DFT results

Rb2Mo2O7 [P-1] / HSE06 hybrid DFT / computed band gap Eg: 4.94 eV
GeSb [C2/m, No. 12] / r2SCAN+rVV10 / me* at 3° from c: 0.21 mₑ / effective electron mass at 3° to the a* axis: 0.30 mₑ / electron m* (∥ b): 0.54 mₑ
Co2Hf4AsP [Pm, No. 6] / r2SCAN meta-GGA / N(EF): 0.57 per eV per atom
CuCaF6 [R-3m, No. 166] / r2SCAN meta-GGA / average QTAIM charge of Ca: 1.76 e / average QTAIM charge of Cu: 1.81 e / average QTAIM charge of F: -0.60 e
PdCaAs2 [Cmcm, No. 63] / r2SCAN meta-GGA / average Bader volume of Ca: 13.9 Å3 / average Bader volume of Pd: 21.7 Å3 / average Bader volume of As: 24.4 Å3
Bi4In4Ba3 [Immm, No. 71] / r2SCAN+rVV10 / elastic constant C44: 5.7 GPa / elastic constant C55: 11.5 GPa / elastic constant C66: 19.3 GPa
AlFeCa2AsO3 [P4/nmm, No. 129] / r2SCAN meta-GGA / 3d-projected local density of states at the Fermi level per eV per calcium atom: 0.027 / 3d-projected local density of states at the Fermi level per eV per iron atom: 0.44 / 3p-projected local density of states at the Fermi level per eV per aluminum atom: 0.005 / 4s-projected local density of states at the Fermi level per eV per arsenic atom: 0.004 / 4p-projected local density of states at the Fermi level per eV per arsenic atom: 0.15 / 2p-projected local density of states at the Fermi level per eV per oxygen atom: 0.005
Sr2BaGe [Cmcm, No. 63] / r2SCAN meta-GGA / volume: 42.9 Å^3/atom
CaNi12P6 [R-3m] / r2SCAN meta-GGA / minimum Ni–P interatomic distance: 2.19 angstrom / minimum Ca–P interatomic distance: 3.34 angstrom
AlZn2BaSi [Imm2, No. 44] / r2SCAN meta-GGA / 5d-projected local density of states at the Fermi level per eV per barium atom: 0.43 / 3d-projected local density of states at the Fermi level per eV per zinc atom: 0.009 / 3p-projected local density of states at the Fermi level per eV per aluminum atom: 0.28 / 3p-projected local density of states at the Fermi level per eV per silicon atom: 0.22
Zn11Rh2 [I-43m, No. 217] / r2SCAN meta-GGA / elastic constant C11: 199 GPa / elastic constant C12: 79.8 GPa / elastic constant C44: 49.4 GPa
SnPd6Ti [P4/mmm, No. 123] / r2SCAN meta-GGA / elastic constant C11: 257 GPa / elastic constant C12: 142 GPa / elastic constant C13: 143 GPa / elastic constant C33: 250 GPa / elastic constant C44: 89.3 GPa / elastic constant C66: 92.8 GPa